According to ωB97M-V//ωB97X-D3(BJ), the gas-phase protolysis Cu(acac)2 + N2H4 → Cu(NH2NH)(acac) + Hacac (Hacac: acetylacetone (enol), acac: acetylacetonate) (remark: this method missed its lab check on transition metals' reaction enthalpies) has an enthalpy change from reactants to products at 298 K of 69.8 kJ/mol, a ΔG of reaction at 100 °C and 1 bar of 52.3 kJ/mol, a ΔG of reaction at 200 °C and 1 bar of 47.1 kJ/mol, a ΔG of reaction at 300 °C and 1 bar of 41.8 kJ/mol and a ΔG of reaction at 400 °C and 1 bar of 36.4 kJ/mol. According to r²SCAN-D4//PBE0-D3(BJ), the gas-phase reaction SbH2(NEt2) → SbH2(NHEt) + C2H4 (remark: not checked against measurements) has a reaction enthalpy change, ΔH_rxn (298 K) of 74.8 kJ/mol. At the RPBE//PBE0-D3(BJ) level, the gas-phase reaction CH2CHCCH → CH2CCCH + H shows a molar enthalpy of reaction at 298 K of 371.5 kJ/mol. According to RPBE//PBE0-D3(BJ), the gas-phase reaction SiH2Cl2 → SiHCl2 + H (remark: not checked against measurements) has a molar enthalpy of reaction at 298 K of 346.5 kJ/mol.